- amorphous InGaZnO₄ with a low mass density of 4.75 g cm⁻³, O atom (bonded to 1 In and 2 Ga at 1.85 to 2.15 Å), quenched structure 5, no defects: r²SCAN with semicore states (remark: such values missed their lab check; a learned potential made the glass) ¹⁷O quadrupole coupling C_Q (eQV_zz/h) 5.32 MHz